Computed values

| Formula | Theory | Remark | Harmonic free energy of adsorption at 10 Pa (200 °C) [eV] | Harmonic free energy of adsorption at 10 Pa (300 °C) [eV] | Harmonic free energy of adsorption at 10 Pa (400 °C) [eV] |
|---|---|---|---|---|---|
| SiF4 adsorbed on Co/Si-terminated CoSi(100) | optB88-vdW//rev-vdW-DF2 | the same calculation in rev-vdW-DF2 missed its lab check on binding energies | 0.76 | 0.97 | 1.18 |
| AlH2F adsorbed on Ir(111) | optB88-vdW//rev-vdW-DF2 | the same calculation in rev-vdW-DF2 missed its lab check on binding energies; a bond is so stretched that an adsorbate may be little more than its pieces | -2.58 | -2.33 | -2.08 |